1. ScZn₁₁ (space group No. 221), temperature: melting, phases: both: ab initio molecular dynamics (r2SCAN, at a learned potential's melting point) volume per atom of the crystalline phase at the predicted melting temperature (DFT-MD) 15.93 A^3/atom
2. PdZn₁₁ (space group No. 194), temperature: melting, phases: both: ab initio molecular dynamics (r2SCAN, at a learned potential's melting point) volume per atom of the crystalline phase at the predicted melting temperature (DFT-MD) 14.58 A^3/atom
3. RhAu₂Al₆ (space group No. 139), temperature: melting, phases: both: ab initio molecular dynamics (r2SCAN, at a learned potential's melting point) volume per atom of the crystalline phase at the predicted melting temperature (DFT-MD) 18.38 A^3/atom